## CsGdSiS4 (P212121)
r2SCAN+rVV10 and HSE06 results
remark: signs depend on the cell's orientation
piezoelectric charge constant (d14): 0.0 pC/N
piezoelectric charge constant (d25): 2.6 pC/N
piezoelectric charge constant (d36): -2.2 pC/N

## Zn3(AsO4)2 (zinc orthoarsenate) (P21/c)
HSE06 results
electronic contribution to the dielectric constant: 2.99
n: 1.73
birefringence: 0.056
reflectance R (hν < Eg): 0.072
electronic dipole polarizability: 16.4 Å³ per formula unit